{"formula": "elemental silicon-I", "case": "carbon–platinum defect pair (C_i–Pt_Si), charge +1, Cs symmetry, local vibrational mode: the highest of 2", "xc": "DFT-r2SCAN", "¹²C→¹³C isotope shift of the harmonic frequency for the defect's C atom [cm-1]": -33.2}
{"formula": "4H-carborundum", "case": "carbon–aluminum defect pair (CSi–AlSi), 4H polytype, charge -1, C1 symmetry, local vibrational mode: the highest of 3, mostly of atoms other than the defect's C, in a phonon gap", "xc": "DFT-r2SCAN", "remark": "its lab check passed, but had no case like this", "¹²C→¹³C isotope shift of the harmonic frequency for the defect's C atom [cm-1]": -1.6}
{"formula": "monoclinic hafnium dioxide", "case": "carbon–carbon defect pair (CO–CO), charge -1, at a 4-fold site of O and a 3-fold site of O, C1 symmetry, local vibrational mode: the only one, mainly a stretch of C-C", "xc": "DFT-r2SCAN", "remark": "its lab check passed, but had no case like this", "harmonic isotopic shift Δν of the doubly labelled ¹³C₂ defect relative to the ¹²C₂ defect [cm-1]": -42.1}
{"formula": "β-trisilicon tetranitride", "case": "oxygen–carbon defect pair (O_i–C_Si), charge -2, C1 symmetry, local vibrational mode: the highest of 2 found about its light atoms, shared by the defect's O and C", "xc": "DFT-r2SCAN", "remark": "further local modes may be missing", "¹²C→¹³C isotope shift of the harmonic frequency for the defect's C atom [cm-1]": -39.4, "ν_harm(¹⁸O) − ν_harm(¹⁶O) for isotopic substitution of the defect O [cm-1]": -34.0}
{"formula": "wurtzite GaN", "sg": "P63mc", "case": "interstitial F next to interstitial H, charge 0, Cs symmetry, local vibrational mode: the 3rd highest of 8, a bend or wag of H across its bond to N", "xc": "DFT-r2SCAN", "remark": "may lie within the host's longitudinal optical band", "harmonic ¹⁴N → ¹⁵N isotope shift for an N atom 1.01 Å from the defect H atom [cm-1]": -4.8}